[r²SCAN+rVV10] BaOsF6 (11-20) surface (space group R-3m), 3.8 Å thin film: largest spin moment on one atom = 1.203 μB